According to PBE0-D3(BJ)//ωB97X-D3(BJ), the gas-phase dissociative electron attachment e⁻ + GeH2(OMe)2 → GeH(OMe)2⁻ + H (remark: not checked against measurements) has a 0 K thermochemical limit for the reaction of 1.33 eV.
At the r2SCAN with HSE06 band edges level, interstitial Ti in Si2ON2 (Cmc21) (remark: a lower state may be missing; an unsure finite-size correction) shows a ZPL (h⁺ capture at q = +1) of 3.66 eV, a Franck-Condon shift dFC for capture of a hole by a center of charge +1 of 0.78 eV, a mean phonon energy ħω for hole capture at q = +1 of 79 meV, a lower bound on the electron–phonon coupling strength (Huang–Rhys S) for hole capture at defect charge +1 of 9.8, a classical hole capture barrier from the configuration coordinate diagram (initial charge +1) of 2.68 eV and a full width at half maximum of the emission band at room temperature for hole capture at charge +1 of 0.61 eV.